PBEsol run on rhombohedral Ba2LaIrO6 [R-3, rhombohedral] finished: net spin moment = 0.20 Bohr magnetons per atom
PBEsol run on tetragonal VZr2N3 [I4/mmm, tetragonal] (remark: not the ground state) finished: net spin moment = 0.19 Bohr magnetons per atom
PBEsol run on trigonal V2CN [P3m1, trigonal], same cell size and shape as Nb2CN (remark: doubtful) finished: net spin moment = 0.38 Bohr magnetons per atom
LDA (VWN) run on V3Co [Pm-3n], on the lattice of V3Ir finished: net spin moment = 0.00 Bohr magnetons per atom
optB88-vdW run on tetragonal RuAlN2 [P-4m2, tetragonal] finished: net spin moment = 0.12 Bohr magnetons per atom
LDA run on hexagonal CsTiBr3 [P63/mmc, hexagonal] (remark: doubtful) finished: net spin moment = 0.27 Bohr magnetons per atom
LDA run on cubic HfNiGe [F-43m, cubic], same cell size and shape as HfNiSn finished: net spin moment = 0.00 Bohr magnetons per atom
PBE run on cubic ZrNiGe [F-43m, cubic], same cell size and shape as TiNiGe finished: net spin moment = 0.00 Bohr magnetons per atom
WC run on TiRuCN [P4/mmm], on the lattice of TiHfCN finished: net spin moment = 0.27 Bohr magnetons per atom
PBEsol run on cubic RuRhAgCu [F-43m, cubic], same cell size and shape as RuRhAgAl finished: net spin moment = 0.34 Bohr magnetons per atom
LDA run on cubic VWSi [F-43m, cubic] finished: net spin moment = 0.31 Bohr magnetons per atom
r2SCAN run on hexagonal IrAu [P-6m2, hexagonal] finished: net spin moment = 0.29 Bohr magnetons per atom
HSE03 run on VSe [P63/mmc] (remark: not the ground state) finished: net spin moment = 1.47 Bohr magnetons per atom
LDA run on cubic Cs2NaVCl6 [Fm-3m, cubic] finished: net spin moment = 0.20 Bohr magnetons per atom
PBEsol+U run on perovskite KVF3 [Pm-3m] (remark: not the ground state) finished: net spin moment = 0.60 Bohr magnetons per atom
LDA run on hexagonal Ag3Rh [P-6m2, hexagonal] (remark: doubtful) finished: net spin moment = 0.08 Bohr magnetons per atom
LDA run on tetragonal NiCu [P4/mmm, tetragonal], same cell size and shape as IrCu finished: net spin moment = 0.09 Bohr magnetons per atom
r2SCAN run on cubic TiBr2 [Fm-3m, cubic] finished: net spin moment = 0.67 Bohr magnetons per atom
r2SCAN run on cubic HfTiSi [F-43m, cubic] (remark: doubtful: the run may have ended in a false, metastable or unconverged electronic or spin state) finished: net spin moment = 0.00 Bohr magnetons per atom
PW91 run on cubic TaWTi2 [F-43m, cubic] (remark: doubtful) finished: net spin moment = 0.34 Bohr magnetons per atom
r2SCAN run on HfNi2Ga [Fm-3m], on the lattice of TaNi2Ga finished: net spin moment = 0.00 Bohr magnetons per atom
PBEsol run on tetragonal WCo2Ag [P4/mmm, tetragonal], same cell size and shape as TaCo2Ag finished: net spin moment = 0.00 Bohr magnetons per atom
PBEsol run on hexagonal Ni3O [P6322, hexagonal] finished: net spin moment = 0.23 Bohr magnetons per atom
PBE run on antiperovskite Ni3InN, same cell size and shape as Ni3CdN finished: net spin moment = 0.00 Bohr magnetons per atom
PBE run on cubic Co3NiAl4 [Im-3m, cubic] finished: net spin moment = 0.08 Bohr magnetons per atom
PBEsol run on tetragonal ZrRuN [P4/nmm, tetragonal], same cell size and shape as ZrWN finished: net spin moment = 0.14 Bohr magnetons per atom
PBEsol run on tetragonal AgRh [P4/mmm, tetragonal] (remark: doubtful) finished: net spin moment = 0.31 Bohr magnetons per atom
revPBE run on cubic AgCNi3 [Pm-3m, cubic] finished: net spin moment = 0.14 Bohr magnetons per atom
PBEsol run on tetragonal Hf3VN4 [P4/mmm, tetragonal] finished: net spin moment = 0.14 Bohr magnetons per atom
PBEsol run on cubic NiMo [Pm-3m, cubic], same cell size and shape as WMo finished: net spin moment = 0.00 Bohr magnetons per atom
LDA run on Ni3Ge [Pm-3m], on the lattice of Ni3Sn finished: net spin moment = 0.00 Bohr magnetons per atom
PBE run on tetragonal WRhCo2 [P4/mmm, tetragonal] finished: net spin moment = 0.17 Bohr magnetons per atom